Computed values

Crystal & System & Method & Remark & C_Q (e²qQ/h) of ¹⁷O [MHz] \\
\hline
a-InGaZnO₄ (cooling rate 270 K/ps) & O atom (bonded to 1 In and 2 Zn; to 1 In and 3 Zn without the defect; 3.53 Å from the defect) at interstitial H (charge +1; as a hydroxyl; nearest metals Zn at 2.6 Å, Ga at 2.7 Å, In at 2.7 Å, Zn at 2.7 Å and Zn at 2.8 Å) & HSE06 on r2SCAN geometries & such values missed their lab check; a learned potential made the glass & 4.45 \\